Relaxed structures from a DFT study of a Ga vacancy near the interface of HfO2 on GaAs(110)

They can include metastable forms and reference structures, such as a clean host or a free molecule. Learned potentials proposed many of the starting structures, and made any amorphous part.

A periodic cell (As48Ga47H4Hf39O78, charge -1, net moment 2 μB), relaxed in r2SCAN:
216
Lattice="11.3358 0 0 0 12.0234 0 -0.0142 0.5917 27.5038" pbc="T T T"
As 7.061 0.123 0.006
Ga 8.219 2.28 0.146
As 1.245 0.111 0.311
As 6.902 4.39 0.304
Ga 2.829 2.057 0.444
As 1.314 4.052 0.438
Ga 8.701 10.381 0.517
Ga 2.659 10.155 0.591
Ga 8.516 6.178 0.67
As 7.341 8.329 0.663
Ga 2.621 6.04 0.816
As 1.276 8.09 0.751
Ga 5.839 0.19 2.204
As 9.825 2.194 2.208
Ga 0.014 0.231 2.422
As 4.292 2.135 2.428
Ga 5.646 4.197 2.437
As 4.309 10.248 2.379
Ga 11.305 4.118 2.487
As 4.294 6.228 2.534
Ga 5.697 8.245 2.519
As 9.955 6.168 2.604
As 9.976 10.243 2.574
Ga 11.316 8.208 2.834
As 7.085 0.171 4.347
Ga 8.506 2.165 4.311
As 1.445 0.214 4.426
Ga 2.89 2.184 4.449
As 1.454 4.196 4.437
As 7.084 4.166 4.425
Ga 2.821 10.169 4.389
Ga 2.783 6.292 4.513
As 7.116 8.187 4.499
Ga 8.519 10.211 4.536
Ga 8.53 6.151 4.615
As 1.354 8.269 4.832
As 9.928 2.196 6.33
Ga 5.683 0.169 6.358
Ga 11.326 0.157 6.425
Ga 5.677 4.165 6.436
Ga 11.278 4.271 6.392
As 4.253 10.214 6.403
As 4.265 2.17 6.467
As 4.279 6.187 6.47
As 10.064 6.399 6.483
Ga 5.676 8.211 6.474
As 10.014 10.12 6.463
Ga 8.507 2.171 8.33
As 7.128 12.162 8.337
As 1.436 4.186 8.357
As 7.082 4.169 8.442
Ga 8.551 6.15 8.355
As 1.428 8.175 8.421
Ga 8.575 10.142 8.441
Ga 2.814 10.197 8.396
Ga 2.824 2.164 8.454
Ga 2.849 6.186 8.459
As 7.107 8.173 8.463
As 1.399 12.2 8.465
As 9.969 2.195 10.32
Ga 5.672 12.166 10.309
Ga 0.058 4.199 10.352
Ga 5.621 4.162 10.419
As 9.91 6.16 10.421
Ga 5.65 8.221 10.427
As 4.183 10.194 10.443
As 4.231 2.139 10.466
As 4.249 6.202 10.506
Ga 0.042 8.122 10.456
As 9.988 10.146 10.488
Ga 0.015 12.194 10.516
Ga 8.486 2.265 12.232
As 7.264 12.168 12.194
As 1.516 4.158 12.328
Ga 8.388 6.204 12.337
As 7.019 4.186 12.428
As 7.014 8.217 12.448
As 1.441 8.104 12.533
Ga 8.566 10.108 12.478
Ga 2.733 10.195 12.475
Ga 2.906 2.116 12.57
Ga 2.961 6.138 12.632
As 1.358 12.22 12.626
Ga 5.668 12.091 13.927
Ga 11.316 4.479 14.146
As 10.001 2.319 14.197
As 9.661 6.227 14.404
Ga 11.171 8.182 14.402
As 4.144 10.221 14.406
Ga 5.688 4.156 14.518
Ga 5.64 8.238 14.502
As 4.337 2.054 14.563
Ga 11.125 12.215 14.617
As 4.282 6.177 14.749
As 9.789 10.18 14.677
H 8.951 2.369 15.288
O 1.136 5.026 15.447
O 6.489 11.68 15.592
H 6.588 8.464 15.723
O 7.018 4.129 15.958
O 0.4 8.009 16.314
O 0.08 0.722 16.516
Hf 4.365 11.935 16.61
Hf 8.326 5.617 16.732
Hf 1.563 6.25 16.82
O 8.659 7.9 17.216
O 9.071 3.826 17.303
Hf 10.241 9.069 17.326
O 6.528 6.306 17.434
Hf 7.23 11.616 17.382
O 3.084 1.196 17.477
O 5.856 1.202 17.464
O 2.731 10.758 17.481
Hf 10.39 2.333 17.641
Hf 6.923 2.874 17.621
O 3.235 7.496 17.634
O 8.529 1.317 17.694
O 2.89 4.923 17.715
O 5.372 10.518 17.769
O 8.979 10.665 17.816
O 5.092 3.787 17.856
Hf 4.636 5.951 18.016
O 0.244 5.545 18.063
Hf 1.295 12.196 18.062
O 1.08 2.474 18.207
Hf 3.209 3.028 18.39
Hf 3.706 9.303 18.48
O 8.716 5.955 18.745
O 0.071 10.424 18.675
Hf 7.421 7.576 18.933
O 10.809 0.941 19.136
O 10.623 7.947 19.06
O 5.279 7.767 19.235
O 7.245 11.8 19.492
Hf 10.547 5.941 19.649
Hf 9.32 11.703 19.607
O 7.158 3.23 19.662
O 10.417 3.471 19.681
O 2.154 9.077 19.868
O 7.693 9.285 19.882
O 1.932 0.68 19.99
O 4.347 2.148 20.045
O 4.922 5.237 19.984
O 2.254 3.754 20.061
O 4.209 10.369 20.22
Hf 0.718 2.418 20.442
Hf 0.162 9.159 20.378
Hf 6.281 10.484 20.657
O 7.251 6.83 20.834
Hf 8.778 3.401 20.938
O 8.929 1.257 20.978
Hf 5.531 3.458 20.977
O 0.67 6.396 21.048
O 10.13 10.608 21.09
Hf 3.49 0.597 21.249
O 9.409 5.293 21.238
Hf 5.26 6.797 21.275
O 3.288 7.07 21.455
Hf 2.259 5.172 21.569
O 5.423 12.108 21.622
O 10.045 8.044 21.697
Hf 3.124 9.168 21.749
O 5.291 8.829 21.885
O 0.162 1.286 22.09
O 0.881 3.704 22.118
O 7.22 4.343 22.127
O 4.109 4.29 22.25
O 1.139 8.924 22.239
O 7.538 10.86 22.345
O 2.891 1.878 22.584
Hf 8.18 6.268 22.592
O 3.053 11.064 22.572
O 5.928 2.319 22.713
Hf 9.199 9.578 22.757
Hf 9.666 0.893 22.872
O 9.324 2.992 22.86
Hf 0.202 7.256 23.086
O 5.872 6.507 23.192
O 7.741 8.273 23.35
O 1.778 5.894 23.392
Hf 6.256 12.277 23.416
O 9.993 6.056 23.63
Hf 0.936 2.427 23.756
O 10.033 11.146 23.808
Hf 5.796 8.648 23.927
Hf 4.225 3.049 23.971
Hf 7.609 3.188 24.03
O 3.529 8.823 23.952
O 7.912 1.14 24.055
O 10.259 8.605 24.2
O 5.537 10.605 24.306
O 4.585 0.96 24.494
O 7.812 5.334 24.494
O 10.707 1.453 24.621
Hf 3.406 11.386 24.567
O 1.717 12.453 24.666
O 2.423 3.223 24.835
O 4.011 5.044 24.803
O 0.18 4.227 24.901
O 5.924 3.531 25.024
Hf 5.823 5.683 25.226
O 0.886 7.282 25.181
Hf 2.035 5.259 25.309
O 0.962 9.885 25.342
Hf 9.818 5.098 25.4
Hf 11.306 11.679 25.42
O 5.684 7.623 25.576
Hf 2.552 8.546 25.695
O 8.816 3.381 25.794
Hf 10.731 8.586 26.117
O 3.424 10.324 26.317
O 3.118 6.774 26.431
O 9.744 6.794 26.582
O 10.011 10.441 26.608
H 3.869 2.63 26.788
H 6.436 8.902 26.965

A periodic cell (As48Ga47H4Hf39O78, charge -1, net moment 2 μB), relaxed in r2SCAN:
216
Lattice="11.3358 0 0 0 12.0234 0 -0.0142 0.5917 27.5038" pbc="T T T"
As 7.133 0.081 0.017
Ga 8.219 2.269 0.135
As 1.243 0.113 0.314
As 6.951 4.404 0.304
Ga 2.815 2.059 0.425
As 1.313 4.06 0.436
Ga 2.666 10.148 0.563
Ga 8.806 10.359 0.595
Ga 8.605 6.177 0.719
As 7.406 8.324 0.662
Ga 2.626 6.059 0.788
As 1.28 8.103 0.806
Ga 5.857 0.186 2.172
As 9.807 2.192 2.187
As 4.32 10.253 2.339
Ga 11.298 0.22 2.408
As 4.304 2.125 2.397
Ga 5.651 4.189 2.397
Ga 5.7 8.247 2.45
Ga 11.25 4.133 2.463
As 4.31 6.225 2.49
As 10.143 6.307 2.596
As 10.166 10.107 2.611
Ga 0.68 8.27 3.379
Ga 2.67 10.062 4.229
As 7.093 0.145 4.323
Ga 8.489 2.159 4.277
As 1.431 0.214 4.387
Ga 2.913 2.166 4.42
As 1.466 4.171 4.365
As 7.08 4.173 4.399
Ga 8.507 6.173 4.388
Ga 2.648 6.388 4.354
Ga 8.541 10.195 4.404
As 7.1 8.197 4.458
As 0.054 8.164 6.117
As 9.911 2.178 6.311
Ga 0.044 4.176 6.347
As 4.135 10.158 6.303
Ga 5.628 12.138 6.297
Ga 0.034 0.176 6.403
As 4.276 2.167 6.443
Ga 5.625 4.218 6.381
As 4.169 6.226 6.37
As 9.892 6.195 6.44
Ga 5.62 8.204 6.409
As 9.918 10.158 6.468
Ga 8.468 2.178 8.303
As 7.082 12.155 8.306
Ga 2.833 2.165 8.432
As 1.442 4.191 8.359
As 7.055 4.2 8.396
Ga 2.833 6.217 8.428
As 7.036 8.204 8.434
Ga 2.799 10.187 8.373
Ga 8.475 6.215 8.462
As 1.362 8.183 8.453
Ga 8.518 10.156 8.504
As 1.394 12.2 8.461
As 9.933 2.202 10.297
Ga 0.037 4.192 10.338
Ga 5.655 12.175 10.302
Ga 5.61 4.188 10.407
As 9.907 6.174 10.446
Ga 5.616 8.235 10.433
As 4.16 10.21 10.422
As 4.227 2.154 10.453
As 4.223 6.213 10.478
Ga 0.031 8.144 10.514
As 9.972 10.16 10.508
Ga -0.003 12.214 10.509
Ga 8.471 2.276 12.228
As 7.247 12.182 12.189
As 1.495 4.169 12.314
As 7.002 4.196 12.421
Ga 8.362 6.216 12.353
As 6.998 8.233 12.44
Ga 8.548 10.125 12.496
Ga 2.72 10.216 12.468
Ga 2.897 2.133 12.559
Ga 2.95 6.145 12.616
As 1.436 8.118 12.559
As 1.341 12.238 12.617
Ga 5.657 12.109 13.93
Ga 11.303 4.491 14.142
As 9.99 2.333 14.188
As 9.653 6.242 14.404
Ga 11.167 8.195 14.42
As 4.133 10.238 14.396
Ga 5.676 4.166 14.52
Ga 5.618 8.247 14.494
As 4.32 2.069 14.56
Ga 11.11 12.229 14.622
As 4.264 6.185 14.732
As 9.777 10.192 14.683
H 8.935 2.396 15.271
O 1.127 5.039 15.437
O 6.481 11.691 15.59
H 6.573 8.466 15.71
O 7.012 4.135 15.952
O 0.393 8.018 16.323
O 0.077 0.728 16.512
Hf 4.362 11.934 16.615
Hf 8.322 5.626 16.736
Hf 1.564 6.253 16.82
O 8.655 7.902 17.218
O 9.07 3.832 17.297
Hf 10.236 9.072 17.343
O 6.523 6.31 17.432
Hf 7.232 11.626 17.381
O 3.078 1.198 17.473
O 5.849 1.207 17.465
O 2.73 10.758 17.486
Hf 10.385 2.338 17.649
Hf 6.92 2.878 17.619
O 3.235 7.497 17.636
O 8.521 1.327 17.677
O 2.889 4.924 17.707
O 5.37 10.52 17.763
O 8.983 10.675 17.815
O 5.089 3.792 17.853
Hf 4.637 5.952 18.026
O 0.243 5.552 18.061
Hf 1.29 12.196 18.064
O 1.076 2.474 18.207
Hf 3.207 3.029 18.389
Hf 3.707 9.303 18.487
O 8.713 5.955 18.747
O 0.07 10.422 18.685
Hf 7.417 7.577 18.941
O 10.802 0.937 19.133
O 10.612 7.95 19.072
O 5.28 7.769 19.238
O 7.246 11.8 19.489
Hf 9.32 11.695 19.622
O 7.161 3.23 19.658
O 10.416 3.47 19.677
Hf 10.548 5.942 19.653
O 2.157 9.078 19.875
O 7.702 9.291 19.874
O 1.933 0.685 19.986
O 4.348 2.153 20.038
O 4.934 5.241 19.982
O 2.253 3.761 20.057
O 4.218 10.365 20.222
Hf 0.72 2.42 20.444
Hf 0.166 9.154 20.393
Hf 6.288 10.482 20.664
O 7.255 6.838 20.842
Hf 8.778 3.403 20.942
O 8.932 1.256 20.981
Hf 5.534 3.458 20.975
O 0.672 6.406 21.045
O 10.138 10.604 21.102
Hf 3.495 0.599 21.245
O 9.414 5.294 21.24
Hf 5.265 6.79 21.291
O 3.293 7.07 21.456
Hf 2.255 5.177 21.572
O 5.429 12.112 21.616
O 10.05 8.047 21.718
Hf 3.132 9.167 21.758
O 5.299 8.825 21.889
O 0.167 1.287 22.089
O 0.882 3.706 22.115
O 7.224 4.349 22.125
O 4.115 4.299 22.241
O 1.147 8.925 22.248
O 7.55 10.864 22.341
O 2.899 1.883 22.576
Hf 8.189 6.275 22.6
O 3.056 11.067 22.561
O 5.934 2.325 22.707
Hf 9.208 9.578 22.78
Hf 9.673 0.893 22.878
O 9.33 2.994 22.858
Hf 0.21 7.266 23.111
O 5.879 6.509 23.203
O 1.779 5.896 23.394
O 7.745 8.276 23.359
Hf 6.265 12.283 23.411
O 10.002 6.058 23.635
Hf 0.942 2.428 23.758
O 10.041 11.149 23.818
Hf 5.794 8.651 23.938
Hf 4.236 3.052 23.967
Hf 7.618 3.194 24.032
O 3.539 8.836 23.961
O 7.918 1.145 24.053
O 10.268 8.607 24.226
O 5.551 10.611 24.297
O 4.595 0.963 24.487
O 7.82 5.338 24.497
O 10.716 1.454 24.622
Hf 3.416 11.386 24.558
O 1.727 12.453 24.661
O 2.433 3.221 24.83
O 4.025 5.038 24.793
O 0.188 4.223 24.896
O 5.934 3.529 25.028
Hf 5.832 5.685 25.237
O 0.906 7.287 25.197
Hf 2.048 5.256 25.31
Hf 9.831 5.096 25.405
O 0.982 9.883 25.363
Hf 11.321 11.68 25.428
O 5.691 7.626 25.587
Hf 2.571 8.549 25.731
O 8.825 3.377 25.787
Hf 10.756 8.586 26.15
O 3.456 10.341 26.303
O 3.146 6.755 26.41
O 9.775 6.785 26.588
O 10.041 10.446 26.618
H 3.871 2.629 26.782
H 6.544 8.924 26.933

A periodic cell (As48Ga47H4Hf39O78, charge +3), relaxed in HSE06:
216
Lattice="11.3358 0 0 0 12.0234 0 -0.0142 0.5917 27.5038" pbc="T T T"
Ga 8.17 2.266 0.068
As 1.264 0.107 0.295
As 6.877 4.369 0.286
Ga 2.852 2.034 0.427
As 1.355 4.016 0.446
Ga 8.672 10.363 0.424
Ga 8.491 6.149 0.598
As 7.322 8.302 0.637
Ga 2.65 10.147 0.561
Ga 2.628 6.016 0.796
As 1.301 8.071 0.757
Ga 5.859 0.174 2.187
As 9.804 2.17 2.166
Ga 0.014 0.24 2.362
As 4.332 2.113 2.413
Ga 11.31 4.063 2.42
Ga 5.668 4.181 2.408
As 4.302 10.233 2.374
As 9.954 6.116 2.527
As 4.314 6.212 2.517
Ga 5.689 8.237 2.471
As 9.95 10.263 2.506
Ga 11.187 8.199 2.653
As 7.123 0.166 4.339
Ga 8.548 2.157 4.273
As 1.444 0.229 4.391
Ga 2.96 2.156 4.417
As 1.482 4.131 4.375
As 7.115 4.153 4.415
Ga 8.479 6.178 4.437
Ga 8.508 10.193 4.434
Ga 2.844 10.255 4.372
Ga 2.826 6.172 4.467
As 7.101 8.195 4.468
As 1.395 8.206 4.551
Ga 5.754 0.198 6.345
As 9.948 2.182 6.326
Ga 0.076 4.174 6.345
Ga 0.069 0.19 6.4
Ga 5.738 4.152 6.424
As 4.312 6.2 6.438
As 9.986 6.233 6.413
As 9.995 10.148 6.432
As 4.304 10.203 6.363
As 4.306 2.169 6.46
Ga 5.733 8.206 6.474
As 0.161 8.192 6.689
Ga 8.559 2.185 8.345
As 7.171 12.175 8.346
As 1.449 4.167 8.381
As 7.142 4.194 8.431
Ga 8.554 6.211 8.433
Ga 3.165 10.63 8.428
As 1.393 0.215 8.49
Ga 2.911 2.167 8.464
Ga 3.179 5.816 8.509
As 7.138 8.208 8.46
Ga 8.594 10.169 8.469
As 10.01 2.2 10.325
Ga 5.751 12.205 10.349
Ga 0.125 4.17 10.418
Ga 5.693 4.174 10.44
As 9.951 6.119 10.438
Ga 5.714 8.249 10.439
As 4.285 2.158 10.479
As 4.236 10.212 10.519
As 10.04 10.193 10.475
As 4.301 6.24 10.576
Ga 0.083 12.235 10.609
Ga 11.159 8.126 10.922
As 7.329 12.196 12.213
Ga 8.543 2.294 12.256
As 1.562 4.154 12.361
As 7.054 4.19 12.445
Ga 8.39 6.214 12.385
As 7.059 8.243 12.44
Ga 8.601 10.133 12.523
Ga 2.966 2.129 12.604
As 1.51 8.123 12.637
Ga 2.738 10.252 12.552
Ga 2.988 6.109 12.722
As 1.383 12.263 12.691
Ga 5.72 12.107 13.952
As 10.036 2.378 14.204
Ga 0.017 4.528 14.177
As 9.685 6.256 14.41
As 4.21 10.231 14.407
Ga 5.686 8.249 14.508
Ga 11.175 8.212 14.484
As 4.391 2.064 14.561
Ga 5.72 4.166 14.559
As 9.798 10.214 14.675
Ga 11.102 12.264 14.686
As 4.347 6.195 14.752
H 8.974 2.475 15.276
O 1.211 5.162 15.385
O 6.489 11.687 15.61
H 6.683 8.464 15.687
O 7.027 4.139 15.963
O 0.399 8.057 16.334
O 0.072 0.749 16.524
Hf 4.37 11.948 16.65
Hf 8.325 5.646 16.767
Hf 1.562 6.282 16.87
O 8.659 7.891 17.22
O 9.045 3.837 17.326
O 6.522 6.311 17.441
Hf 10.23 9.074 17.382
Hf 7.236 11.635 17.407
O 3.071 1.22 17.459
O 5.848 1.209 17.475
O 2.736 10.779 17.49
Hf 6.92 2.882 17.641
O 3.231 7.501 17.636
O 8.522 1.334 17.693
Hf 10.378 2.364 17.695
O 2.883 4.935 17.712
O 5.365 10.529 17.78
O 8.98 10.674 17.811
O 5.084 3.802 17.859
O 0.194 5.545 18.027
Hf 4.634 5.948 18.041
Hf 1.294 12.219 18.077
O 1.075 2.477 18.218
Hf 3.199 3.037 18.401
Hf 3.695 9.312 18.494
O 0.051 10.438 18.697
O 8.706 5.969 18.761
Hf 7.408 7.584 18.95
O 10.811 0.951 19.147
O 10.633 7.95 19.071
O 5.268 7.765 19.241
O 7.259 11.8 19.498
Hf 9.33 11.707 19.62
O 7.149 3.228 19.671
O 10.414 3.473 19.685
Hf 10.541 5.935 19.657
O 2.149 9.09 19.875
O 7.683 9.292 19.88
O 1.935 0.697 19.993
O 4.33 2.159 20.049
O 4.905 5.24 19.996
O 2.238 3.77 20.059
O 4.205 10.372 20.227
Hf 0.161 9.169 20.398
Hf 0.72 2.42 20.459
Hf 6.275 10.491 20.662
O 7.237 6.834 20.84
Hf 8.768 3.401 20.945
O 8.939 1.26 20.989
Hf 5.519 3.461 20.98
O 0.663 6.384 21.049
O 10.123 10.608 21.102
O 9.396 5.292 21.234
Hf 3.492 0.598 21.255
Hf 5.249 6.81 21.273
O 3.282 7.076 21.462
Hf 2.264 5.168 21.575
O 5.426 12.12 21.617
O 10.052 8.055 21.693
Hf 3.12 9.172 21.753
O 5.284 8.835 21.891
O 0.159 1.293 22.104
O 0.9 3.696 22.134
O 7.208 4.338 22.122
O 1.139 8.923 22.246
O 4.102 4.28 22.255
O 7.519 10.847 22.355
O 2.889 1.87 22.605
Hf 8.168 6.264 22.589
O 3.061 11.069 22.577
O 5.925 2.323 22.727
Hf 9.19 9.582 22.751
Hf 9.662 0.911 22.886
O 9.305 2.999 22.871
Hf 0.192 7.25 23.065
O 5.868 6.516 23.191
O 7.744 8.266 23.347
O 1.767 5.903 23.39
Hf 6.255 12.275 23.414
O 9.98 6.061 23.623
Hf 0.955 2.408 23.759
O 10.027 11.148 23.808
Hf 5.812 8.662 23.918
Hf 4.214 3.041 23.973
Hf 7.571 3.186 24.006
O 3.529 8.845 23.954
O 7.902 1.143 24.06
O 10.25 8.602 24.192
O 5.534 10.61 24.32
O 4.589 0.956 24.498
O 7.801 5.319 24.484
O 10.717 1.448 24.629
Hf 3.423 11.38 24.565
O 1.715 12.423 24.683
O 3.99 5.051 24.784
O 2.421 3.215 24.863
O 0.178 4.233 24.918
O 5.905 3.548 25.029
Hf 5.798 5.693 25.18
O 0.88 7.278 25.187
Hf 2.021 5.252 25.285
Hf 9.803 5.086 25.368
O 0.954 9.86 25.372
Hf 11.298 11.665 25.391
O 5.68 7.631 25.566
Hf 2.555 8.535 25.663
O 8.797 3.375 25.801
Hf 10.735 8.565 26.081
O 3.41 10.306 26.329
O 3.103 6.771 26.442
O 9.731 6.77 26.575
O 9.998 10.423 26.603
H 3.924 2.601 26.806
H 6.396 8.809 26.955
As 7.008 0.692 27.489

A periodic cell (As48Ga47H4Hf39O78, charge +2, net moment 1 μB), relaxed in HSE06:
216
Lattice="11.3358 0 0 0 12.0234 0 -0.0142 0.5917 27.5038" pbc="T T T"
Ga 8.183 2.268 0.085
As 1.258 0.108 0.302
As 6.881 4.371 0.289
Ga 2.848 2.036 0.433
As 1.346 4.022 0.445
Ga 8.677 10.367 0.439
Ga 8.493 6.154 0.607
As 7.323 8.307 0.643
Ga 2.653 10.15 0.57
Ga 2.626 6.02 0.802
As 1.296 8.074 0.755
Ga 5.859 0.176 2.201
As 9.806 2.171 2.178
Ga 0.02 0.239 2.384
As 4.321 2.112 2.419
Ga 11.309 4.069 2.435
Ga 5.66 4.18 2.414
As 4.3 10.238 2.38
As 9.951 6.121 2.537
As 4.308 6.215 2.523
Ga 5.689 8.241 2.484
As 9.952 10.264 2.517
Ga 11.195 8.201 2.675
Ga 8.535 2.152 4.287
As 1.44 0.219 4.413
As 7.104 0.163 4.358
Ga 2.946 2.152 4.431
As 1.474 4.135 4.388
As 7.099 4.149 4.421
Ga 8.503 10.198 4.448
Ga 2.874 10.255 4.41
Ga 2.825 6.176 4.485
Ga 8.468 6.172 4.45
As 7.1 8.197 4.477
As 1.405 8.217 4.566
As 9.944 2.184 6.332
Ga 0.071 0.198 6.446
Ga 5.714 0.172 6.368
Ga 0.061 4.182 6.364
Ga 5.716 4.157 6.436
As 9.969 6.231 6.415
As 4.257 10.207 6.432
As 9.992 10.159 6.442
As 4.297 2.167 6.467
As 4.305 6.21 6.452
Ga 5.701 8.237 6.467
As 0.163 8.201 6.708
Ga 8.548 2.184 8.348
As 7.16 12.175 8.348
As 1.461 4.18 8.38
As 7.134 4.196 8.433
Ga 8.539 6.22 8.433
Ga 2.835 10.164 8.443
Ga 2.895 2.136 8.466
Ga 3.107 5.93 8.516
As 7.112 8.21 8.464
Ga 8.579 10.165 8.473
As 1.43 12.183 8.492
As 10.004 2.21 10.326
Ga 5.714 12.179 10.33
Ga 0.117 4.182 10.401
Ga 5.679 4.172 10.435
As 9.962 6.145 10.427
As 4.28 2.153 10.475
Ga 5.688 8.274 10.458
As 4.203 10.214 10.467
As 10.038 10.201 10.475
As 4.305 6.241 10.572
Ga 0.087 12.245 10.564
Ga 11.22 8.15 10.852
As 7.32 12.189 12.194
Ga 8.534 2.287 12.252
As 1.559 4.158 12.352
As 7.056 4.197 12.437
Ga 8.4 6.222 12.372
As 7.062 8.245 12.445
Ga 8.605 10.134 12.517
Ga 2.777 10.248 12.513
Ga 2.959 2.125 12.593
As 1.52 8.131 12.627
Ga 2.991 6.116 12.703
As 1.388 12.25 12.665
Ga 5.724 12.1 13.941
As 10.039 2.369 14.201
Ga 0.018 4.52 14.169
As 9.691 6.255 14.406
As 4.202 10.235 14.411
Ga 5.723 4.169 14.546
Ga 11.186 8.211 14.466
Ga 5.686 8.254 14.509
As 4.394 2.062 14.553
As 9.813 10.215 14.675
Ga 11.128 12.26 14.662
As 4.342 6.195 14.753
H 8.987 2.45 15.285
O 1.201 5.132 15.402
O 6.499 11.694 15.607
H 6.669 8.464 15.703
O 7.031 4.141 15.963
O 0.406 8.05 16.33
O 0.083 0.751 16.519
Hf 4.376 11.954 16.637
Hf 8.332 5.642 16.756
Hf 1.57 6.28 16.858
O 8.666 7.896 17.219
O 9.055 3.837 17.321
O 6.531 6.312 17.442
Hf 10.238 9.077 17.366
Hf 7.239 11.633 17.401
O 3.079 1.223 17.459
O 5.857 1.212 17.473
O 2.741 10.783 17.487
Hf 6.926 2.884 17.636
O 3.239 7.505 17.636
O 8.531 1.332 17.697
Hf 10.387 2.359 17.678
O 2.892 4.938 17.714
O 5.372 10.533 17.776
O 8.983 10.673 17.812
O 5.092 3.803 17.861
O 0.214 5.552 18.037
Hf 4.641 5.953 18.032
Hf 1.302 12.223 18.071
O 1.082 2.481 18.216
Hf 3.207 3.041 18.398
Hf 3.703 9.318 18.487
O 0.056 10.441 18.692
O 8.716 5.969 18.755
Hf 7.418 7.583 18.944
O 10.819 0.955 19.141
O 10.638 7.954 19.068
O 5.276 7.766 19.239
O 7.265 11.801 19.498
Hf 9.336 11.711 19.611
O 7.156 3.231 19.67
O 10.42 3.476 19.683
Hf 10.548 5.941 19.654
O 2.155 9.095 19.873
O 7.685 9.29 19.881
O 1.941 0.699 19.991
O 4.337 2.161 20.05
O 4.911 5.243 19.995
O 2.246 3.771 20.059
O 4.213 10.373 20.223
Hf 0.165 9.173 20.391
Hf 0.724 2.424 20.452
Hf 6.282 10.493 20.659
O 7.245 6.833 20.836
Hf 8.775 3.404 20.941
O 8.945 1.263 20.985
Hf 5.526 3.466 20.979
O 0.669 6.386 21.051
O 10.126 10.612 21.097
O 9.402 5.295 21.233
Hf 3.497 0.602 21.253
Hf 5.257 6.815 21.267
O 3.288 7.078 21.461
Hf 2.268 5.171 21.575
O 5.429 12.12 21.617
O 10.057 8.058 21.691
Hf 3.124 9.174 21.75
O 5.287 8.837 21.89
O 0.164 1.295 22.098
O 0.904 3.699 22.13
O 7.215 4.339 22.122
O 1.143 8.926 22.242
O 4.107 4.281 22.255
O 7.525 10.851 22.354
O 2.893 1.872 22.603
Hf 8.172 6.265 22.588
O 3.064 11.071 22.573
O 5.929 2.324 22.725
Hf 9.196 9.584 22.749
Hf 9.668 0.911 22.881
O 9.311 2.999 22.867
Hf 0.197 7.253 23.066
O 5.874 6.517 23.187
O 7.747 8.27 23.345
O 1.774 5.905 23.391
Hf 6.259 12.277 23.413
O 9.985 6.064 23.624
Hf 0.958 2.411 23.755
O 10.031 11.15 23.806
Hf 5.813 8.661 23.917
Hf 4.22 3.042 23.973
Hf 7.582 3.187 24.009
O 3.53 8.851 23.956
O 7.908 1.144 24.056
O 10.254 8.605 24.191
O 5.54 10.611 24.317
O 4.592 0.956 24.495
O 7.807 5.321 24.483
O 10.721 1.45 24.624
Hf 3.425 11.378 24.564
O 1.719 12.425 24.68
O 3.997 5.051 24.789
O 2.424 3.219 24.856
O 0.182 4.235 24.913
O 5.913 3.547 25.025
Hf 5.806 5.692 25.186
O 0.882 7.282 25.184
Hf 2.025 5.255 25.289
Hf 9.808 5.09 25.373
O 0.955 9.865 25.369
Hf 11.302 11.669 25.396
O 5.684 7.63 25.564
Hf 2.554 8.539 25.671
O 8.803 3.379 25.801
Hf 10.734 8.57 26.085
O 3.411 10.311 26.328
O 3.104 6.773 26.441
O 9.732 6.777 26.573
O 9.999 10.427 26.601
H 3.911 2.605 26.803
H 6.404 8.823 26.957
As 7.013 0.698 27.497
